Simulation summary

the gas-phase dissociative ionization e⁻ + SiHFCl2 → SiFCl2⁺ + H + 2 e⁻ by ωB97M-V//ωB97X-D3(BJ) (remark: not checked against measurements) → 0 K thermochemical threshold energy 12.08 eV
clean (0001) surface of ruthenium, (cyclopentadienyl)tris(dimethylamido)hafnium adsorbed on a full inhibitor layer of trimethylamine (bound by NMe3 → C3H8N* + ½ H2; 3.2 per nm²), less one molecule per cell,, 1.57 nm² cell by r2SCAN+rVV10 → shortest adsorbate–surface H–Ru distance (H of the adsorbate, Ru of the surface) 2.25 angstrom, precursor Hf height above the top non-hydrogen atom of the undisturbed layer 2.7 angstrom, Bader net charge of the adsorbate -0.04 e
InGaZnO$_{4}$ in the amorphous phase, Ga atom (bonded to 4 O; 2.38 Å from the defect) at interstitial H (charge -1; as a hydroxyl; nearest metals Ga at 2.4 Å, Zn at 2.7 Å, In at 2.7 Å, Ga at 2.9 Å and Ga at 3.0 Å) by HSE06 on r2SCAN geometries (remark: such values missed their lab check; a learned potential made the glass; metals trap two of the electrons, and in HSE06 such forms are almost never as stable as charge +1; includes a lasting rearrangement of the glass) → ⁷¹Ga quadrupole coupling C_Q (eQV_zz/h) 20.3 MHz
pristine copper (111) substrate, C atom (bonded to 3 H and C) of intact adsorbed EtSH, coverage 1.14 per nm² by r2SCAN ΔSCF on r2SCAN+rVV10 geometries (remark: its lab check passed, but had no case like this; the hole is probably overscreened in this small cell) → BE(C 1s) relative to the Fermi edge with single-line experimental calibration 285.13 eV
an extra Al atom in amorphous Zr2Al2O7, charge +3, mean over cells by DFT (r2SCAN) (remark: not checked against measurements; a learned potential made the glass) → barrier to diffuse 10 Å from its lowest-energy site 3.66 eV
excess chlorine atom in a-Ti$_{42}$Si$_{8}$N$_{50}$, in one cell, at the most stable site, with nearby atoms Ti 2.45, Ti 2.47, Ti 2.49, N 2.73, N 2.75, N 2.77, Ti 3.01 Å away by DFT (r2SCAN) (remark: a most stable site has a host atom moved to another place, and a lower one may have been missed; a learned potential made the glass) → partial charge on chlorine from Bader analysis -0.73 e, Cl partial volume (approx.) 3.2 Å3, max. host atom displacement (N moves most) 2.00 angstrom
Sc in place of Al at the 180° domain wall on (21-30) in wurtzite AlN, an IDB* with a kink every 2½ cells, whose step moves those kinks, at +4% biaxial strain across the polar axis, charge 0, one defect per 83 Å² of wall by LDA on r2SCAN+rVV10 geometries (remark: not checked against measurements) → barrier to the wall stepping through the defect in the more favourable direction 0.445 eV, E$_{a}$ for the wall step through the defect, harder direction 0.450 eV, overall energy barrier for the domain wall to pass the defect, easier direction 0.761 eV, overall barrier to wall passage through the defect, higher-barrier direction 0.795 eV, activation energy for motion of an equal area of pristine domain wall 0.598 eV
amorphous Ga2O3, Ga atom (with a share of the trapped electrons; neighbours O at 1.89, 1.94 and 1.95 Å; nearest metal Ga at 2.37 Å; 3.26 Å from the defect) at interstitial H (charge -1; as a hydroxyl; nearest metals Ga at 2.4 Å, Ga at 2.7 Å, Ga at 2.8 Å, Ga at 2.9 Å and Ga at 3.1 Å) by DFT (r2SCAN) (remark: not checked against measurements; a learned potential made the glass; metals trap two of the electrons, and in HSE06 such forms are almost never as stable as charge +1; without the cell's charged background, about 0.2 eV higher per unit of positive charge; with the core hole its sign may differ) → initial-state contribution to the Ga 1s binding energy shift from the average over Ga atoms in the defect-free film -0.15 eV, Ga 1s binding energy shift in the initial-state approximation, relative to the same atom without the defect -0.10 eV
La_Si substitution in the Mo(110)/amorphous SiO$_{2}$/Mo(110) sandwich containing 1.8 extra O per nm², 7.2 Å from the electrode's outer plane at interface 1, in the amorphous SiO2, at a site bonded to 4 O, 8.9×10¹³ per cm² by DFT (r2SCAN) (remark: one site in one model) → number of electrons transferred from the defect to the electrode (Bader) 0.00, Bader charge on La 2.22 e, nearest-neighbor distance of the La atom, to O 2.15 angstrom
gas-phase ion-pair formation e⁻ + Si(vinyl)F3 → SiF3⁻ + C2H3⁺ + e⁻ by CCSD(T)//ωB97X-D3(BJ) (remark: not checked against measurements) → 0 K thermochemical threshold energy 10.88 eV
amorphous fluorinated silicon oxide (SiOF) with 7 at.% fluorine (simulation cell Si$_{36}$F$_{8}$O$_{68}$), reaction Si-F + NH3 → Si-NH2 + HF of one molecule with one Si-F bond, at one 1.58 Å bond picked for a low transition state, with the attacked Si bonded to F at 1.58, O at 1.60, O at 1.61 and O at 1.62 Å, and the leaving F to Si at 1.58 Å, the 2nd of 2 such by PBE0-D3(BJ) on r2SCAN+rVV10 geometries (remark: the same calculation in r2SCAN+rVV10 missed its lab check on reaction energies; the glass is a bond-switching model) → reaction energy E$_{rxn}$ (w.r.t. the isolated molecule and bare glass, by-product outgassed, negative if downhill) 0.64 eV
the aqueous conversion of [Ni(C4H4O5)(H2O)5] (octahedral, triplet, ligand bound by 1 carboxyl O, protonated at alcohol O) to [Ni(C4H4O5)(H2O)4] (octahedral, triplet, ligand bound by 1 alcohol OH and 1 carboxyl O, protonated at coordinated alcohol O), balanced by liquid water; ligand, in any protonation state: L-malate by r2SCAN-D4/SMD//B3LYP-D4 with no outer waters (remark: not checked against measurements) → ΔG°(25 °C) 10.7 kJ mol⁻¹
alpha-Al2O3 (R-3c), Cl on O's site next to Cl on O's site, charge 0, atom: Al with 4 O at 1.78 to 1.93 Å and 2 Cl at 2.28 to 2.30 Å, 2.3 Å from the defect by HSE06 ΔSCF on r2SCAN geometries (remark: such values missed their lab check, which had only other elements) → Al 2p binding energy shift with respect to the pristine bulk 0.23 eV
transition state of the gas-phase silylation WH2Cp2 + Si2H6 → WH(SiH3)Cp2 + SiH4, singlet path by ωB97X-D3(BJ) → Si-H distance (forming bond) 2.31 angstrom, Mayer's bond order for the nascent silicon-hydrogen bond 0.10
WOF$_{4}$ adsorbate on W(110) by RPBE//rev-vdW-DF2 (remark: the same calculation in rev-vdW-DF2 missed its lab check on binding energies) → Gibbs free energy change on adsorption (harmonic) at 200 °C and 10 Pa -0.09 eV, Gibbs free energy change on adsorption (harmonic) at 300 °C and 10 Pa 0.18 eV, Gibbs free energy change on adsorption (harmonic) at 400 °C and 10 Pa 0.45 eV
amorphous InGaO_x (In/Ga = 2/1), In atom (neighbours O at 2.07, 2.13, 2.19, 2.20 and 2.25 Å; H at 1.85 Å; nearest metal In at 3.13 Å; 1.85 Å from the defect) at interstitial H (charge -1; as H on metal; nearest metals In at 1.9 Å, Ga at 2.4 Å, In at 2.6 Å, Ga at 2.9 Å and In at 3.0 Å) by LAK ΔSCF on r2SCAN geometries (remark: not checked against measurements; a learned potential made the glass; usually not the lowest form at this charge; without the cell's charged background, about 0.2 eV higher per unit of positive charge) → ΔE$_{B}$(In 3d) with respect to the pristine-film In average -0.70 eV
amorphous phase of In-Ga-Zn-O with 4:2:3 cation stoichiometry, O atom (bonded to 3 In and 1 Zn; 2.92 Å from the defect) at interstitial H (charge -1; as a hydroxyl; nearest metals In at 2.3 Å, In at 2.5 Å, Zn at 2.5 Å, In at 2.6 Å and In at 2.8 Å) by DFT (r2SCAN) (remark: not checked against measurements; a learned potential made the glass; metals trap two of the electrons, and in HSE06 such forms are almost never as stable as charge +1; without the cell's charged background, about 0.2 eV higher per unit of positive charge; with the core hole its sign may differ) → initial-state contribution to the O 1s binding energy shift from the average over O atoms in the defect-free film -0.14 eV, O 1s binding energy shift in the initial-state approximation, relative to the same atom without the defect -0.08 eV
HfO$_{2}$(-111) (monoclinic, clean surface), Mo atom (in ClMoO2; bonded to 2 O and Cl, and to 2 O of the surface) of the adsorbed product of the step MoO2Cl2 → MoO2Cl* + Cl*, coverage 0.76 per nm² by r2SCAN+rVV10 (remark: the product may have lower forms) → length of the shortest molybdenum–oxygen bond 1.72 angstrom, longest Mo-O bond distance 1.76 angstrom, Mo–Cl bond length 2.25 angstrom, min. Mo-O bond length (to surface) 1.84 angstrom, largest Mo(adsorbate)–O(surface) bond distance 2.24 angstrom, height relative to the topmost heavy atom of the surface before adsorption 1.0 angstrom
α-AlF3(01-12) at its fivefold site, reaction Al(CH3)* + 2 F* → Al vacancy + AlF2(CH3)(g) at a top Al atom (originally bonded to 5 F), 1.92 nm² cell by ωB97M-V//r2SCAN+rVV10 (remark: not checked against measurements; a state may be metastable) → desorption energy (E$_{des}$) of the etch product 4.36 eV
wurtzite AlN with B on 20.8% of the cation sites, stress-free, one quasi-random Al38B10N48 cell, uniform polarization reversal through the layered hexagonal structure by DFT-LDA → P$_{s}$ along c (ΔP/2) 147.2 μC cm⁻²
Si(100)-(2×1), with one F on each dimer atom, etch step (*Si)SiF3 + HCl(g) → *SiH + SiClF3(g) (HCl breaking the last Si-Si back bond; once the site has reacted with 2 F2), 1.18 nm² cell by r2SCAN+rVV10 → zero-point energy correction to the barrier relative to the adsorbed reactant -0.04 eV, zero-point energy difference, transition state minus isolated reactants -0.01 eV, ΔE$_{ZPE}$ of adsorption into the pre-reaction state 0.03 eV
interface between two L1_2-Al$_{3}$Sc(111) slabs with 11.5 interfacial C atoms per nm², listed from the bottom up, close-packed rows parallel, the two leads aligned by DFT (PBEsol) (remark: the same calculation in r2SCAN missed its lab check; an idealized interface) → separation energy per unit area at the weakest plane 2.46 J m⁻²
α-cristobalite SiO$_{2}$(101) at a single-silanol coverage of 4.9 groups/nm², etch step (*O)Si(OH)3 + H3PO4(g) → *OH + Si(OH)3(OPO(OH)2)(g) (H3PO4 breaking the last Si-O back bond; once the site has reacted with 2 H2O), 1.63 nm² cell by transition-state theory on r2SCAN+rVV10 (remark: this method missed its lab check on barriers) → log base 10 of the number of barrier crossings per second per open site from the gas at 250 °C and 1 Torr -6.1, log base 10 of the number of barrier crossings per second per open site from the gas at 600 °C and 1 Torr -4.0, log₁₀[k(25 °C)/s⁻¹] for reaction from the adsorbed complex -19.2, log₁₀[k(250 °C)/s⁻¹] for reaction from the adsorbed complex -5.8, log₁₀[k(600 °C)/s⁻¹] for reaction from the adsorbed complex 1.4
pristine TiN(100), bis(cyclopentadienyl)ruthenium adsorbed on a full inhibitor layer of pyridine (bound by pyridine → C5H4N* + ½ H2; 4.5 per nm²), 1.78 nm² cell by rev-vdW-DF2//r2SCAN+rVV10 (remark: not checked against measurements) → energy change on adsorption of the intact molecule (negative if bound) -0.54 eV